Computed values

With PBEsol, we obtain for C8Nb3TaTi4 (space group C2/m, no. 12) a density of states within about 0.4 eV of the Fermi energy of 0.306 states/eV per atom.

With HISS, we obtain for a neutral boron vacancy in B2Ba3Rh7 (space group C2/m, no. 12) (36 atoms/cell) a density of states within about 0.4 eV of the Fermi energy of 0.438 states/eV per atom.